First-principles data

Within HSE, As on Si's site next to interstitial Cl in diamond cubic Si (space group Fd-3m) (net spin 1 μB at charge +1 and 0 μB at charge 0, in a metastable form at charge +1) (remark: it has rearranged away from the named sites; one charge is never the lowest (negative U); such values missed their lab check) is found to have a relaxation energy (charge +1, from the geometry of charge 0) of 0.27 eV, a Huang Rhys factor (charge +1, from the geometry of charge 0) of 16, an effective phonon energy (charge +1, along the +1/0 configuration coordinate) of 16 meV, a relaxation energy (charge 0, from the geometry of charge +1) of 0.31 eV, a Huang Rhys factor (charge 0, from the geometry of charge +1) of 17 and an effective phonon energy (charge 0, along the +1/0 configuration coordinate) of 18 meV. interfacial diffusion of S at the Ru(0001)/TiN(111) coincidence interface with N-terminated TiN (matched at 16:13 surface cells, rotated by 13.9°, TiN strained by 0.3% and 0.3%) was studied in GGA-PBEsol (remark: the same calculation in r2SCAN missed its lab check; an idealized interface), where its segregation energy from its most stable site in bulk Ru (negative if bound) equals -1.71 eV. A surface Rh atom (bonded to 9 Rh, and to Cu of the adsorbate; level with the adsorbate-free surface's top heavy atom; one of 3 alike) beside the adsorbed product of the step Cu(acac)2 → Cu(acac)* + acac* on pristine Rh(111) (coverage 1.01 per nm²) was studied in r2SCAN ΔSCF on r2SCAN+rVV10 geometries (remark: its lab check passed, but had no case like this; the product may have lower forms), where its core-level Rh 3d5/2 binding energy (from the Fermi level, calibrated to one measured line) equals 306.89 eV, its core-level Rh 3d5/2 binding-energy shift (relative to the substrate's own line) equals -0.33 eV, its initial-state part of the Rh 3d5/2 shift (relative to the substrate's own line) equals -0.38 eV and its final-state (screening) part of the Rh 3d5/2 shift (relative to the substrate's own line) equals 0.05 eV. Within DD-PBE0 on HSE06 geometries, the Mg–Ti complex (Mg(Hf)–Ti(Hf)) in HfZrO4 (space group Pc, monoclinic) (polar orthorhombic phase, Hf and Zr in alternate (001) planes, charge -1, spin 1/2, about C1 symmetry, nucleus: Zr with 7 O at 2.03 to 2.29 Å, 2.29 Å from the atom with the most spin) (remark: this charge is never the stable one; the isotropic part lacks core polarization) is found to have an axial ⁹¹Zr hyperfine coupling b (A∥ = a + 2b) of -0.20 MHz. Within LAK on r2SCAN geometries, a Zn atom (neighbours O at 1.99, 2.02 and 2.04 Å; H at 1.71 Å; nearest metal Zn at 2.90 Å; 1.71 Å from the defect) at an O vacancy with one H 3.0 Å away (charge 0; as H on metal; the missing O was bonded to 2 Ga and 2 Zn; the metals nearest to the vacant site are Ga at 1.9 Å, Zn at 2.1 Å, Ga at 2.1 Å, Zn at 3.2 Å and Ga at 3.2 Å) in amorphous Ga-Zn-O with Ga:Zn = 2:1 (remark: a learned potential made the glass; this form is never the stable one in HSE06) is found to have a net s spin on the atom (in its PAW sphere) of 0.010 electrons, a net p spin on the atom (in its PAW sphere) of 0.011 electrons and a net d spin on the atom (in its PAW sphere) of 0.005 electrons. Within HSE06 on r2SCAN geometries, an In atom (bonded to 5 O; to 6 O without the defect; 2.31 Å from the defect) at an O vacancy (charge +2; the missing O was bonded to 3 In; nearest metals In at 2.3 Å, In at 2.4 Å, In at 3.3 Å, In at 3.4 Å and In at 4.0 Å) in amorphous-phase In2O3 (remark: such values missed their lab check, which had only other elements; a learned potential made the glass; includes a lasting rearrangement of the glass; the sign means little, as η is near 1) is found to have a quadrupole coupling C_Q of ¹¹⁵In of 228 MHz. The Cl–F complex (Cl(O)–F(i)) in monoclinic ZrO2 (space group P2_1/c, monoclinic) (in its lowest form at each charge) was studied in r²SCAN (remark: one charge would lose its carrier to a band; not checked against measurements), where its transition level above valence band (0/-1) equals 4.17 eV, its pressure coefficient of the transition level's height above the valence band (0/-1) equals 18 meV/GPa and its pressure coefficient of the transition level's depth below the conduction band (0/-1) equals -17 meV/GPa. Within PBEsol + Landauer transport, substitutional Mg (on Si) at the (113) twin interface in Strukturbericht C54 TiSi2 (2.79 solute atoms per nm², with a the shortest axis and c the longest) (remark: the same calculation in r2SCAN missed its lab check on pure metals' clean boundaries; may not be converged) is found to have a specific resistance added to the clean boundary's of 0.23 fΩ m², a specific resistance of 1.89 fΩ m², a mean electron reflection probability of 53.1 % and a Landauer conductance per area of 0.2811 ×10¹⁵ S/m². hexafluorobutadiene adsorbed on GaN(0001), with OH on three in four of the top Ga atoms and H2O on the rest (coverage 0.95 per nm², intact) was studied in RPBE-D3//r2SCAN+rVV10 (remark: not checked against measurements; the slab has an unscreened polarization field; the surface is metastable, as it has a lower form; at best metastable, as a reacted form is lower in r2SCAN+rVV10), where its adsorption energy (negative if bound) equals -0.28 eV. Within r2SCAN-D4/SMD//B3LYP-D4, the reaction in water of the OH⁻ anion with the silicon nitride model compound Si(NH2)2(OH)-NHSiH3 to break the Si–N bond (4 further explicit waters, etchant at 1 mol/L, associative path) (remark: this method missed its lab check; ωB97M-V's Si-N barriers are far below those from measured etch rates) is found to have a Gibbs energy barrier at 25 °C (largest rise from the reactants or any minimum reached first) of 56.0 kJ/mol and a log10 of the Eyring rate per bond in s⁻¹ (25 °C, 1 mol/L of etchant) of 3.0. Within ωB97X-D3(BJ), the gas-phase protolysis Ir(MeCp)(cod) + N2H4 → Ir(NH2NH)(cod) + MeCpH (MeCpH: 1-methylcyclopentadiene, cod: 1,5-cyclooctadiene) is found to have an activation entropy at 298 K and 1 bar (from separated reactants, singlet path) of -177.5 J/(mol K) and a zero-point contribution to the activation enthalpy (from separated reactants, singlet path) of -5.8 kJ/mol. Within r²SCAN, a regular Al-O bond near the interface of Al2O3 on Ge(001) (0.9 Å into the amorphous Al2O3 from interface 1, the upper (001) face of Ge against Al2O3, total charge 0, reaction: Al-O + H2O → Al-OH + H-O) (remark: one path at one site in one model; an end point may not be fully relaxed; the end is hardly a minimum; the path dips below its start; not checked against measurements) is found to have a reaction energy (final less initial state) of 0.53 eV. The reaction Se-Se + H2 → Se-H + H-Se of one molecule with one Se-Se bond in vitreous As2Se3 (at one 2.37 Å bond picked for a low transition state, with the attacked Se bonded to 1 Se and 1 As, and the leaving Se to 1 Se and 1 As at an angle of 86° to the bond) was studied in r2SCAN on r2SCAN+rVV10 geometries (remark: the same calculation in r2SCAN+rVV10 missed its lab check on reaction energies; a learned potential made the glass), where its reaction energy (from the free gas and the empty glass, negative if favourable) equals 0.15 eV. A Zn atom (neighbours O at 1.97, 2.00 and 2.00 Å; H at 1.57 Å; nearest metal Ga at 2.70 Å; 1.57 Å from the defect) at an O vacancy holding one H (charge -1; as H on metal; the missing O was bonded to 1 Ga and 3 Zn; nearest metals Zn at 1.7 Å, Ga at 1.7 Å, Zn at 1.8 Å, Zn at 2.1 Å and Zn at 3.7 Å) in amorphous Ga-Zn-O with Ga:Zn = 1:1 was studied in r2SCAN ΔSCF (remark: not checked against measurements; a learned potential made the glass; it may ionize in a larger cell; metals trap two of the electrons; without the cell's charged background, about 0.2 eV higher per unit of positive charge), where its core-level Zn 2p binding-energy shift (relative to its element's mean in the defect-free film) equals -0.11 eV. Within HISS, an O vacancy near the interface of amorphous La2O3 on amorphous HfO2 (4.1 Å into the amorphous HfO2 from interface 2, at a site bonded to 3 Hf) (remark: one site in one model; the same calculation in HSE06 missed its lab check) is found to have a transition level above valence band of amorphous La2O3 (+1/0) of 3.66 eV. Within PBEsol ΔSCF on r2SCAN+rVV10 geometries, a surface Si atom (bonded to 4 O, and to N of the adsorbate; 1.4 Å below the adsorbate-free surface's top heavy atom) beside intact adsorbed HNMe2 on amorphous SiO2 with 4.1 F per nm² (coverage 0.69 per nm²) (remark: its lab check passed, but had no case like this; one small patch, and a learned potential made the glass; the surface is metastable, as it has a lower form) is found to have a core-level Si 2p3/2 binding energy (from the vacuum level of the adsorbate-free surface, calibrated to one measured line) of 109.21 eV and a core-level Si 2p3/2 binding-energy shift (relative to the substrate's own line) of -0.04 eV. A Ti atom (bonded to 4 F, and to 3 O of the surface) of intact adsorbed TiF4 on clean α-Al2O3(0001) slab (coverage 0.73 per nm²) was studied in HSE06 ΔSCF on r2SCAN+rVV10 geometries (remark: its lab check passed, but had no case like this; partly dissociated, with a bond stretched by over 18%; its calibration, in a metal, may not carry over; less sure, as electrons probably drifted into a level that the hole pulls down; less sure for a transition metal in a compound), where its core-level Ti 2p3/2 binding energy (from the vacuum level of the adsorbate-free surface, calibrated to one measured line) equals 464.88 eV. Ca interstitial in amorphous SiOCN with an H content of 11% (charge 0, mean over cells' lowest sites) was studied in r²SCAN (remark: not checked against measurements; the glass is a bond-switching model), where its solution energy (against bulk Ca) equals -1.70 eV and its solution energy (against a free Ca atom) equals -3.80 eV. Within ωB97M-V//ωB97X-D3(BJ), the metathesis reaction RhHCl2 + SiH4 → RhH2Cl + SiH3Cl in the gas phase (remark: not checked against measurements; DFT didn't confirm the whole path; the saddle lies below the separated products; part of the path wasn't followed, so the barrier may be higher) is found to have a transition-state enthalpy at 298 K (relative to the separated reactants, singlet path) of -96.0 kJ/mol. HfS2 (P-3m1) with N on 5.56% of the S sites (1.7×10²¹ cm⁻³) (bulk layered crystal, periodic array of neutral dopants, at the undoped r2SCAN+rVV10 lattice, no spin-orbit coupling) was studied in LAK on r2SCAN+rVV10 geometries (remark: the same calculation in HSE06 missed its lab check), where its optical effective mass of the holes equals 1.08 m_e and its unscreened plasma energy equals 1.45 eV. Within r2SCAN+rVV10 with HSE06 band edges, F at the Te position in BiSbTe3 (space group P2/m, monoclinic) (an ordered alloy, on the 1e site with 2 Sb + 4 Bi neighbours at a mean 3.23 Å) (remark: an unsure finite-size correction; spin-orbit coupling matters here, and is left out; this method missed its lab check) is found to have a transition level above valence band (+1/-1) of 0.44 eV and a transition level below conduction band (+1/-1) of 0.16 eV. zinc blende GaN with Mg on 8.33% of the cation sites and Ta on 4.17% of the cation sites (stress-free, one quasi-random Ga42Mg4Ta2N48 cell) was studied in r2SCAN+rVV10 (remark: not checked against measurements), where its lattice constant a equals 4.522 Å. Within HSE06 on r2SCAN geometries, AlN (P63mc) at a doping level of 1.3×10²¹ cm⁻³ (2.78% substitution of Al by Ga) (periodic array of neutral dopants, at the undoped r2SCAN lattice, no spin-orbit coupling) (remark: not checked against measurements) is found to have a shift of the valence band edge on doping (aligned at the host's cores) of 0.013 eV, a spectral weight kept by the valence band edge of 99 %, a share of the valence band edge on Ga of 1.0 %, a shift of the conduction band edge on doping (aligned at the host's cores) of -0.050 eV, a spectral weight kept by the conduction band edge of 99 % and a share of the conduction band edge on Ga of 2.8 %. Mg on Ba's site in tetragonal BaTiO3 (space group P4mm) was studied in DD-RSH-CAM (remark: the perfect host is probably unstable at 0 K; the carriers may be the host's own; a charge may not be stable; a further charge may be stable), where its highest stable charge equals 2 e. An O atom (bonded to 3 In; to 4 In without the defect; 3.14 Å from the defect) at an O vacancy (charge 0; the missing O was bonded to 2 In and 1 Ga; nearest metals In at 1.7 Å, In at 1.9 Å, Ga at 2.0 Å, In at 3.6 Å and In at 3.8 Å) in amorphous In-Ga-O with In:Ga = 2:1 was studied in HSE06 on r2SCAN geometries (remark: such values missed their lab check; a learned potential made the glass), where its quadrupole coupling C_Q of ¹⁷O equals -1.94 MHz. Within RPBE//rev-vdW-DF2, MoH2Cp2 adsorbed on Mo(321) precovered with 6.6 CO per nm² (1.67 nm² cell) (remark: the same calculation in rev-vdW-DF2 missed its lab check on clean surfaces; an adsorbate's ring lies on the surface, and has nearly left its metal; it may split as it lands) is found to have a change in adsorption energy from the clean surface (positive if weaker) of 1.17 eV. The etch step (*N)2SiF2 + HCl(g) → (*N)SiClF2 + *NH (HCl breaking the Si-N back bond; once the site has reacted with 1 HF) on NH2/NH-terminated β-Si3N4(10-10) (4.5 NH2/nm², 4.5 NH/nm²) (1.32 nm² cell) was studied in r2SCAN+rVV10 (remark: the saddle covers only a later part of the step), where its change in the cell's outward dipole (at the transition state, from the surface before the step) equals -0.22 e Å. A Br atom (bonded to Si) of intact adsorbed SiBr4 on pristine Ir(111) (coverage 0.98 per nm²) was studied in RPBE ΔSCF on r2SCAN+rVV10 geometries (remark: not checked against measurements; at best metastable, as a reacted form is lower; a charge-transfer final state, so the main line may lie higher), where its core-level Br 3d5/2 binding-energy shift (relative to Br bonded to Si in gaseous SiBr4, after adding the adsorbate-free surface's work function) equals -2.30 eV. Within r2SCAN+rVV10, initially bare Si0.5Ge0.5(100), with buckled dimers (p(2×2)), after adsorbing 8.2 Br per nm² (1.23 nm² cell) (remark: a rebuilt layer, which a real surface needn't reach; one random arrangement of the alloy) is found to have a mean Bader charge before the modification (lifted surface Si bonded to 2 Br of the added atoms) of 0.12 e and a mean Bader charge after the modification (lifted surface Si bonded to 2 Br of the added atoms) of 1.39 e. Within rev-vdW-DF2, Zr(cyclo[C(CH3)CHCCHCH]) adsorbed on Al-terminated D023-ZrAl3(110) is found to have a shortest bond from adsorbate Zr to surface Al of 2.75 Å, a shortest bond from adsorbate Zr to surface Zr of 3.79 Å, a shortest bond from adsorbate C to surface Al of 2.00 Å, a longest Zr-C bond length within the adsorbate of 2.54 Å and a longest C-C bond length within the adsorbate of 1.50 Å. the transition state of the gas-phase oxidative addition Ir(EtCp)(CO) + CH3CH2I → Ir(C2H5)(EtCp)I(CO) (singlet path) was studied in ωB97X-D3(BJ), where its C-I distance (breaking bond) equals 2.42 Å, its C-I Mayer bond order (breaking bond) equals 0.70, its Ir-C distance (forming bond) equals 2.77 Å, its Ir-C Mayer bond order (forming bond) equals 0.24, its Ir-I distance (forming bond) equals 2.64 Å and its Ir-I Mayer bond order (forming bond) equals 0.56. Within HSE, Os at the Ga position in ZB GaAs (net spin 1 μB at charge 0 and 2 μB at charge -1) (remark: the spin is unsure) is found to have a mass-weighted displacement ΔQ between the charge states (0/-1) of 2.68 amu^½ Å and a largest displacement of an atom between the charge states (0/-1) of 0.10 Å.